Computed values

DFT-r2SCAN run on face-centered cubic Ag finished: density = 10.35 g/cm³, energy relative to the most stable decomposition products = -1 meV/atom, atomization energy per atom = 2.87 eV per atom, DOS(EF) = 0.26 per eV per atom; vs lab value: density 10.5 g/cm³ (pure), cohesive energy 68 kcal/mol (at 0 K)
DFT-r2SCAN run on Pd4Lu5 [I4/mmm], interstitial H atom (H_i) finished: binding energy of a single interstitial H atom = 1.17 eV, effective volume of one added hydrogen atom = -2.0 Å3, net spin moment change of the simulation cell after inserting one hydrogen atom = 0.00 Bohr magnetons
DFT-r2SCAN run on Si: the Si(001) surface with 1 B, 1 C, 1 Si and 1 H added, structure d967dc finished: energy relative to the starting structure = -2.08 eV
r2SCAN+rVV10 run on NiCaSiH [P4/nmm] finished: volume per atom = 15 Å^3/atom